{"compound": "gas-phase reaction SiCl3(CH2CH2CH3) + Si(OH)(CH3)(OSiH3)2 → Si(CH3)(OSiH3)2(OSiCl2(CH2CH2CH3)) + HCl", "system": "second reactant: a molecular model of a silanol beside a methyl; surface modeled: a low-k organosilicate", "method": "ωB97X-D3(BJ)", "Si-O distance (new bond in the first product) [Å]": 1.62, "Si-O Mayer bond order (new bond in the first product)": 1.22, "Hirshfeld charge on the Si at the reaction site in the first product [e]": 0.44, "H-Cl distance (new bond in the second product) [Å]": 1.28, "H-Cl Mayer bond order (new bond in the second product)": 0.99}
{"compound": "second intermediate in the aqueous cleavage of the Si-O bond of SiF3-OB(OH)2 (a cluster model of borosilicate glass) by HF", "system": "3 further explicit waters, etchant at 1 mol/L, associative path; at this point: adduct", "method": "B3LYP-D4/C-PCM", "Si-O distance (bond to the leaving group) [Å]": 1.705}
{"compound": "second intermediate in the aqueous cleavage of the Si-O bond of Si(OH)-O at a corner of the prism Si6O9, on the edge between its two triangles, whose other corners bear H (a cluster model of SiO2) by HF2⁻", "system": "3 further explicit waters, etchant at 1 mol/L, associative path; at this point: adduct", "method": "B3LYP-D4/C-PCM", "Si-O distance (bond to the leaving group) [Å]": 1.861}
{"compound": "Si(OSiH₃)(OH)F-OSiH₃ (SiO₂ cluster model) + HF + H₃O⁺ at TS1 of aqueous Si-O bond cleavage", "system": "3 further explicit waters, etchant at 1 mol/L, its parts already together, associative path; at this point: Si-F forms and H transfer", "method": "B3LYP-D4/C-PCM", "Si-O distance (bond to the leaving group) [Å]": 1.616, "magnitude of the imaginary frequency [cm-1]": 198, "Si-F distance (forming bond) [Å]": 2.192, "angle between the forming bond and the bond to the leaving group [degrees]": 84}
{"compound": "second transition state in the aqueous cleavage of the Si-O bond of Si(NH2)2(OH)-OSiH3 (a cluster model of silicon oxynitride) by HF", "system": "3 further explicit waters, etchant at 1 mol/L, associative path; at this point: 2 H transfers", "method": "B3LYP-D4/C-PCM", "Si-O distance (bond to the leaving group) [Å]": 1.669, "magnitude of the imaginary frequency [cm-1]": 660}
{"compound": "the intermediate in the aqueous cleavage of the Si-O bond of Si(CH3)(OCH3)(CH2OC(O)(C(CH3)(=CH2)))-OCH3 by OH⁻", "system": "3 further explicit waters, etchant at 1 mol/L, associative path; at this point: adduct", "method": "B3LYP-D4/C-PCM", "Si-O distance (bond to the leaving group) [Å]": 1.867}
{"compound": "first intermediate in the aqueous cleavage of the Si-O bond of Si(OH)3-OZr(OH)3 (a cluster model of a silicate of Zr) by water (helped by H3PO4)", "system": "3 further explicit waters, etchant at 1 mol/L, associative path; at this point: adduct", "method": "B3LYP-D4/C-PCM", "Si-O distance (bond to the leaving group) [Å]": 1.691}
{"compound": "fourth transition state in the aqueous cleavage of the Si-O bond of SiF3-OSi(OH)2F (a cluster model of SiO2) by HF", "system": "3 further explicit waters, etchant at 1 mol/L, associative path; at this point: Si-O breaks", "method": "B3LYP-D4/C-PCM", "Si-O distance (bond to the leaving group) [Å]": 3.191, "magnitude of the imaginary frequency [cm-1]": 43}